{"compound": "Cl/Si0.5Ge0.5(100)-(2×1) with two Cl per dimer, one on each atom", "system": "O atom (bonded to 2 Si of the surface; one of 2 alike) of reacted O2 (split into 2 × O (on Si)), adsorbed at an areal density of 0.82/nm²", "method": "r2SCAN+rVV10", "remark": "one random arrangement of the alloy; other products may be lower", "smallest r(O–Si) to a substrate atom [Å]": 1.61, "maximum O–Si bond distance to the substrate [Å]": 1.65, "height h above the top non-H atom of the adsorbate-free slab [Å]": -1.8}